Formula	Space group	System	Theory	Calculated band gap E_g [eV]	lab value
gadolinium pyrosilicate (Gd₂Si₂O₇)	No. 12	at p = 5 GPa	DD-r²SCANH	7.76	-
ordered Hf₀.₅Ti₀.₅O₂	No. 141	-	r²SCAN0	6.35	Hf0.5Ti0.5O2 (orthorhombic, Pbcn): optical gap 3.42 eV (nanostructure, nanocrystalline sputtered film, allowed indirect transition, optical transmission)
In3GaP2As2	P3m1	-	hybrid DFT (HSE06)	0.74	-
BaZnIn	No. 12	-	r²SCAN+SOC	0.00	-
Al2SnSe	I-42d	+1% biaxial strain in the (110) plane	GW (G₀W₀@HSE06)	1.74	-
GaAl5N5P	P3m1	+3% biaxial strain in the (0001) plane	hybrid DFT (HSE06)	0.00	-
Au₂AsPO₈	No. 5	+3.6% uniaxial deformation along [010], cell otherwise fixed	DFT-LDA	1.76	-
antiperovskite Ba₃SnO	No. 221	-	PBE0	0.52	-
titanium monosulfide (TiS)	No. 187	-	SCAN	0.00	-
NaAg₃ZrSe₄	No. 215	ε_biax = +2% in the (111) plane	M08-HX	4.29	-
NbIrPb	No. 216	cell parameters taken from NbIrSn	DFT-LDA	0.71	-
CdRhNiHg	No. 216	-	HISS	0.00	-